DFT results

compound & space group & theory & result & measured \\
\hline
tetragonal YS2 & P4/nmm & r²SCAN & density 4.29 g/cm³; energy above competing phases 88 meV/atom; cohesive energy 5.26 eV/atom; states at Fermi level 0.13 per eV per atom & YS2 (phase not stated): density = 4.25 g/cm³ \\
trigonal Lu6SbTe5 & P-3m1 & r2SCAN+rVV10 & density 9.26 g/cm³; energy above competing phases 45 meV/atom; cohesive energy 4.85 eV/atom; states at Fermi level 0.46 per eV per atom & - \\
tetragonal LiHS & P4/nmm & r²SCAN & density 1.30 g/cm³ & LiHS (P42/mmc): density = 1.38 g/cm³ \\
monoclinic TlTaOI4 & C2 & r2SCAN+rVV10 & density 6.75 g/cm³; energy above competing phases 0 meV/atom; cohesive energy 3.88 eV/atom & - \\
monoclinic SrAs3 & C2/m & r2SCAN+rVV10 & density 5.19 g/cm³; energy above competing phases -60 meV/atom; cohesive energy 3.53 eV/atom; states at Fermi level 0.06 per eV per atom & - \\
hexagonal Sc2Mo2AlC2N & P63/mmc & r²SCAN & density 5.80 g/cm³; energy above competing phases 6 meV/atom; cohesive energy 6.23 eV/atom; states at Fermi level 0.22 per eV per atom & - \\
rock salt ScO & - & r²SCAN & density 4.61 g/cm³; cohesive energy 6.55 eV/atom; states at Fermi level 0.453 per eV per atom & - \\
orthorhombic LaBiO2Cl2 & Pmma & r²SCAN & density 6.44 g/cm³; cohesive energy 4.89 eV/atom & - \\